Within HSE06-D3(BJ)//r2SCAN+rVV10, the reaction SiH3Cl(g) → SiH2Cl* + H* (dissociative adsorption) at two bonded surface atoms (bare Si and bare Si) on otherwise H-terminated Si(110) (in-plane supercell area 1.25 nm²) (remark: r2SCAN+rVV10 missed its lab check on barriers) is found to have an E_a from the adsorbed state of 0.19 eV, an apparent barrier referenced to separated reactants of -0.37 eV, an activation energy of the reverse reaction of 2.15 eV and an overall energy barrier (largest rise from any state to a later one) of 0.19 eV.
The reaction O-H* + InMe3 → O-InMe2* + CH4 (first ligand exchange) on α-cristobalite SiO2(101) with 4.9 single silanols per nm² (1.63 nm² cell) was studied in ωB97M-V//r2SCAN+rVV10 with a CCSD(T) cluster correction (remark: r2SCAN+rVV10 missed its lab check on barriers), where its E_a from the adsorbed state equals 0.75 eV, its apparent barrier referenced to separated reactants equals -0.10 eV, its reverse reaction barrier relative to the adsorbed product state equals 1.95 eV and its energetic span δE, max(E_j − E_i) with state j after state i, desorption included equals 0.75 eV.
The reaction Si-H* + RuO4 → Si-(RuO4·H)* on β-Si₃N₄(0001) with 6.0 Si-H/nm² and 6.0 NH/nm² (in-plane cell area 1.50 nm²) was studied in optB88-vdW//r2SCAN+rVV10 (remark: r2SCAN+rVV10 missed its lab check on barriers; an electron probably moves on adsorption), where its activation barrier relative to the adsorbed state equals 0.33 eV.
Within RPBE//r2SCAN+rVV10, the reaction Br* + H* → HBr(g) (recombinative desorption) at two neighbouring rebonded atoms at a step's foot (Ge-Br and Ge-H) on rebonded SB step model of otherwise clean Si(001)-(2 × 1) (in-plane supercell area 4.73 nm²) (remark: r2SCAN+rVV10 missed its lab check on barriers; a structure isn't fully relaxed; no saddle was found; the steps were kept buckled, though a level form with spins is lower in some methods) is found to have an E_act of 1.63 eV.